Calculated properties

aqueous-phase Hf–O bond scission in the cluster model Hf(OH)3–OTi(OH)3 of doped or mixed HfO2 by a HF + H3O⁺ etchant, pathway with the new ligand coordinating to the metal first, 3 additional explicit waters, preformed etchant complex at 1 mol/L by ωB97M-V/SMD//B3LYP-D4 (remark: this method missed its lab check; includes the metal's uptake of water; the metal may hold too few waters; forms with a further bridge, which can be much lower, were left out) -> Gibbs energy of the product complex relative to the separated reactants (25 °C) -113.9 kJ/mol
Si vacancy near the Si3N4/Si(001) interface, at a depth of 1.2 Å in the Si from interface 1 by HSE (remark: one site in one model; one charge is only metastable; the defect moves or rebonds away from this site; includes a wider rearrangement of the stack; its rebonding leaves an atom further out short of a bond; this method missed its lab check) -> transition level above valence band of Si (+2/0) -0.78 eV, transition level above valence band of Si (+1/0) -1.37 eV
aqueous equilibrium [Cd(C6H4O2)(H2O)3] + C6H4O2²⁻ ⇌ [Cd(C6H4O2)2(H2O)2]²⁻ + H2O, ligand, in any protonation state: catecholate by r²SCAN-D4/SMD//B3LYP-D4 with 12 explicit outer waters (remark: the same calculation in ωB97M-V/SMD missed its lab check; the method's mean absolute error on like measurements is 2.9 log units) -> log10 of the binding constant at 25 °C 5.4
gaseous Se(vinyl)Cl, name: chloro(vinyl)selenium by G0W0@ωB97X-D3(BJ)//ωB97X-D3(BJ) (remark: not checked against measurements) -> binding energy of occupied level 10 (counted from the highest, with levels of like energy grouped) 22.0 eV, binding energy of occupied level 11 (counted from the highest, with levels of like energy grouped) 24.8 eV, binding energy of occupied level 12 (counted from the highest, with levels of like energy grouped) 26.4 eV
ordered Hf0.5Zr0.5O2 [Pc, monoclinic], nitrogen-yttrium pair (N_O–Y_Zr), polar orthorhombic phase, Hf and Zr in alternate (001) planes, charge +3, at a 3-fold site of O, C1 symmetry, local vibrational mode: the highest of 2, mainly a stretch of O-N by r²SCAN (remark: its lab check passed, but had no case like this) -> harmonic wavenumber 1137 cm-1, harmonic wavenumber (¹⁵N in place of ¹⁴N at the defect's N) 1116 cm-1, harmonic wavenumber (¹⁸O in place of ¹⁶O at an O 1.34 Å from the defect's N) 1116 cm-1
indium monophosphide (InP) [F-43m, cubic], ordered alloy formed by replacing 1 out of every 8 P atoms with Bi, electrically neutral F-43m cell of In8P7Bi, shear loading along [11-2] on (111), fully relaxed apart from the imposed shear by r²SCAN -> strain energy (at 35% shear strain) 152.3 meV/atom, strain energy (at 38.5% shear strain) 172.0 meV/atom, strain energy (at 42% shear strain) 192.2 meV/atom
SiH4 adsorbed on Si-terminated CoSi2(111) precovered with 4.0 (Cp) per nm², 1.49 nm² cell by rev-vdW-DF2 (remark: this method missed its lab check on clean surfaces; the layer has a lower arrangement that the search missed) -> adsorption energy (negative if bound) -0.27 eV
gas-phase dissociation HfCl3(hmds) → HfCl2(hmds) + Cl, hmds: bis(trimethylsilyl)amido by PBE0-D3(BJ)//ωB97X-D3(BJ) (remark: not checked against measurements) -> bond dissociation energy at 0 K 5.19 eV